Computed values

According to r2SCAN+rVV10, the N-covered Pt(111) surface at θ = 0.25 ML (remark: the program warned about an electronic state; the added element's arrangement is assumed) has a d-band centre of top-layer Pt relative to the Fermi level of -2.73 eV.